Calculated properties

* a-InGaZnO₄ cooled at a rate of 270 × 10¹² K/s, O atom (bonded to 1 In, 1 Ga and 2 Zn; 3.26 Å from the defect) at interstitial H (charge -1; as a hydroxyl; nearest metals Zn at 2.4 Å, Zn at 2.4 Å, In at 2.5 Å, Ga at 2.6 Å and In at 2.6 Å): DFT (r2SCAN) (remark: not checked against measurements; a learned potential made the glass; metals trap two of the electrons, and in HSE06 such forms are almost never as stable as charge +1; without the cell's charged background, about 0.2 eV higher per unit of positive charge; with the core hole its sign may differ) initial-state O 1s core-level binding energy shift relative to the O average in the defect-free film 0.17 eV, change in the atom's initial-state O 1s binding energy on introducing the defect 0.01 eV